harmonic transition-state theory on r2SCAN+rVV10//rev-vdW-DF2 gives the reaction Ti(CH3CH(CH3)O)3(NH)* → Ti(CH3CH(CH3)O)3N* + H* on N/Ti-terminated TiN(100) (remark: the same calculation in rev-vdW-DF2 missed its lab check on barriers) a log10 of the forward rate constant in s⁻¹ (200 °C) of -2.2, a log10 of the forward rate constant in s⁻¹ (300 °C) of 0.4, a log10 of the forward rate constant in s⁻¹ (400 °C) of 2.3 and a log10 of the backward rate constant in s⁻¹ (300 °C, per site at unit coverages) of 6.8. r2SCAN+rVV10 gives the reaction GeH4(g) + Cl* → H* + GeH3Cl(g) (exchange with a surface group; the two bonds swap partners) at a surface Si atom on Cl-covered Si(001)-2×1, strained by −1.5% in its plane (2.29 nm² cell) (remark: not checked against measurements; includes a rearrangement after desorption) a desorption energy of the gaseous product of -0.12 eV. PBEsol on r2SCAN+rVV10 geometries predicts that anatase TiO2 with 3 Ti replaced by Zr in a supercell of 8 formula units (one special quasirandom structure, stress-free, space group P2, axes of the ideal anatase cell ordered a ≤ b) (remark: not checked against measurements) has a mean Born effective charge of O along a of -3.06 e, a mean Born effective charge of O along b of -3.06 e and a mean Born effective charge of O along c of -2.69 e. optB88-vdW//r2SCAN+rVV10 predicts that the reaction Hf(MeCp)2Me2 → HfC13H15* + H* + H* + CH3* (in which further bonds part too; Hf(MeCp)2Me2 = dimethylbis(methylcyclopentadienyl)hafnium) on bare W(110) (1.13 nm² cell) (remark: r2SCAN+rVV10 missed its lab check on barriers; a higher saddle may lie on the way; crowded by its periodic images; other bonds change too) has a transition-state energy (relative to the separated reactants) of -1.66 eV. r2SCAN+rVV10 gives wurtzite GaN with Mg on 8.33% of the cation sites and Si on 8.33% of the cation sites ((0001) film at 0% biaxial strain, one quasi-random Ga40Mg4Si4N48 cell) (remark: not checked against measurements) a lattice constant a of 3.170 Å and a lattice constant c of 5.159 Å. r2SCAN+rVV10 predicts that Bi_4/h-BN monolayer (most stable structure located, not reacted with the substrate) (remark: this method missed its lab check) has a binding energy per atom against isolated adatoms (positive if bound) of 1.91 eV, an energy to detach one atom as an isolated adatom of 3.29 eV, a binding energy per atom against free atoms (positive if bound) of 2.09 eV and an energy to split into adsorbed clusters of 2 and 2 atoms of 3.19 eV. r2SCAN+rVV10 predicts that a 5-layer stack of MoS2 in AbA BcB CaC BcB CaC stacking (anion positions in capital letters, lowest atomic plane first) has a spacing between the facing atomic planes of layers 1 and 2 (from the bottom) of 3.101 Å, a spacing between the facing atomic planes of layers 2 and 3 (from the bottom) of 3.093 Å, a spacing between the facing atomic planes of layers 3 and 4 (from the bottom) of 3.093 Å and a spacing between the facing atomic planes of layers 4 and 5 (from the bottom) of 3.103 Å. rev-vdW-DF2 predicts that subsurface interstitial B under the Si-terminated C54-TiSi2(111) surface (axes a < b < c, 1.5 B atoms/nm², most stable site up to 2.15 Å deep) (remark: the clean surface is partly reconstructed) has a largest displacement of a host atom of 0.53 Å and a strain energy of the host lattice of 1.06 eV.